First-principles data

SCAN+rVV10 gives Pd3Se4 in C2/m a density of states N(E) averaged over approximately EF ± 0.4 eV of 0.386 states/eV per atom.